DFT results

ZrNi2Si (space group P63/mmc), (10-10) surface, 3.4 Å film by HSE06 → work function 3.4 eV
(110) Ti2CoGa surface (space group P4/mmm), 5.9 Å thick by LDA → work function 4.3 eV
Ti5WGe2Si2 (space group Cmmm), (010) surface, 4.4 Å film by HSE06 → work function 3.8 eV
(001) WMo2O6 surface (space group P4_2/mnm), 8.1 Å thick by r2SCAN+rVV10 → work function 3.3 eV